Simulation summary

When an O atom (bonded to 2 In and 1 Ga at 1.82 to 2.18 Å) in amorphous InGaZnO4 (cooled at 3 K/ps) (defect-free, quenched sample 7) is calculated with LAK on r2SCAN geometries (remark: such values missed their lab check; a learned potential made the glass), the NQCC C_Q for ¹⁷O is 3.95 MHz.